Computed values

Task: estimate the SevenNet-l3i5 (machine-learned potential) result for a neutral In vacancy (next to 4 Sb) in In3Al3P2Sb4 [P3m1] (36-atom cell, from the pure elements).
Answer: defect formation energy 0.6 eV

Task: estimate the LAK result for V_S× (site 4 of 5) in monoclinic Hf₂Sn₂S₇Se [No. 8] (pure-element reservoirs, 24-atom supercell) (remark: doubtful: it includes the strain energy of another functional's geometry).
Answer: defect formation energy 2.1 eV

Q: What does PBEsol give for a neutral Ni interstitial in CoNiSi4 [R-3m] (24-atom cell, from the pure elements)?
A: The defect formation energy is 0.5 eV.

Q: What does MACE-MPA-0 (machine-learned potential) give for W_Ta× (site 2 of 2) in monoclinic Ta₂WC₃ [No. 11] (pure-element reservoirs, 24-atom supercell)?
A: The defect formation energy is 1.7 eV.

Q: What does MACE-MPA-0 (machine-learned potential) give for V_Li× (site 2 of 2) in rhombohedral Li₂TaNbO₆ [No. 146] (pure-element reservoirs, 40-atom supercell)?
A: The defect formation energy is 3.8 eV.

Q: What does PBE+D3(BJ) give for Cd_Hg× in trigonal Cd₂HgSe₃ [No. 156] (pure-element reservoirs, 24-atom supercell) (remark: doubtful: it includes the strain energy of another functional's geometry)?
A: The defect formation energy is -0.5 eV.

Q: What does PBEsol give for Hᵢ× in trigonal MgZn₅Se₃Te₃ [No. 156] (pure-element reservoirs, 36-atom supercell)?
A: The defect formation energy is 1.0 eV.

Q: What does PW91 give for a neutral B interstitial in cristobalite-type BPO4 [I-4] (30-atom cell, from the pure elements) (remark: doubtful: it includes the strain energy of another functional's geometry)?
A: The defect formation energy is 3.8 eV.

Task: estimate the PBE+D3(BJ) result for V_S× in hexagonal WMoS₂Te₂ [No. 187] (pure-element reservoirs, 24-atom supercell).
Answer: defect formation energy 4.0 eV

Task: estimate the LDA result for a neutral Se-on-Te antisite in Mo2Se3Te [P3m1] (24-atom cell, from the pure elements) (remark: doubtful: it includes the strain energy of another functional's geometry).
Answer: defect formation energy -0.7 eV

Q: What does LAK give for Fe_Al× in L12 AlFe₃ (32-atom supercell, Fe-rich conditions) (remark: doubtful: it includes the strain energy of another functional's geometry)?
A: The defect formation energy is 0.9 eV.

Q: What does SevenNet-l3i5 (machine-learned potential) give for V_S× in tetragonal ZnS [No. 119] (biaxially strained by -1.2% in the (001) plane, supercell of 32 atoms, sulfur-rich)?
A: The defect formation energy is 3.8 eV.

Task: estimate the LDA result for V_S× (next to 6 Cd) in monoclinic PbCd₄S₅ [No. 12] (pure-element reservoirs, 30-atom supercell) (remark: doubtful: it includes the strain energy of another functional's geometry).
Answer: defect formation energy 3.4 eV

Q: What does PBE give for V_O× (site 1 of 6) in tetragonal Pb₃ZrTi₂O₉ [No. 99] (pure-element reservoirs, 30-atom supercell)?
A: The defect formation energy is 5.2 eV.

Q: What does SevenNet-0 (machine-learned potential) give for V_C× in orthorhombic SiC [No. 44] (biaxially strained by -3% in the (110) plane, supercell of 32 atoms, carbon-rich)?
A: The defect formation energy is 2.8 eV.

Q: What does LDA give for Se_S× in trigonal Al₄TeSe₂S [No. 156] (pure-element reservoirs, 32-atom supercell) (remark: doubtful: it includes the strain energy of another functional's geometry)?
A: The defect formation energy is 0.5 eV.